DFT results

CuC10N2H8Br4 in P-1 | r2SCAN+rVV10 | energy above hull 298 meV/atom | cohesive energy 4.66 eV/atom | density 2.65 g/cm³
Am2BeSi2O7 in P-421m | DFT (r2SCAN) | net magnetic moment 1.17 μB/atom
Ir2FeMn in P4/mmm | DFT (r2SCAN) | colour CIELAB (L*) 86 | colour CIELAB (a*) -3 | colour CIELAB (b*) 0.00 | colour CIELAB (C*) 3
CuRh3La2P4 in P-4m2 | DFT (r2SCAN) | colour CIELAB (L*) 67 | colour CIELAB (a*) 7 | colour CIELAB (b*) -1 | colour CIELAB (C*) 7
Sn3NiLa in I4mm | DFT (r2SCAN) | formation energy -0.53 eV/atom
(NH4)4(CO3)(HCO3)2·H2O in Fmm2 | r2SCAN+rVV10 | field gradient Vzz (N) -0.28 ×10²¹ V/m² | field gradient's asymmetry (N) 0.53 | quadrupole coupling size (N) 0.137 MHz | highest NQR line (N) 0.121 MHz
RuNiFeV in Pmmm | DFT (r2SCAN) | unscreened plasma energy of free electrons 4.95 eV | least unscreened plasma energy over polarisations 4.68 eV | lowest plasmon 10.31 eV | sunlight absorbed by an opaque piece 35 % | daylight through a 10 nm film 8 % | width of hyperbolic range 0.00 eV
Bi2BeCs4 in R-3m | r2SCAN+rVV10 | mean Bader charge (Cs) 0.69 e | mean Bader charge (Be) 1.26 e | mean Bader charge (Bi) -2.00 e